compound	space group	method	formation energy [eV/atom]
Na2TiBr6	R-3	r2SCAN+rVV10	-1.53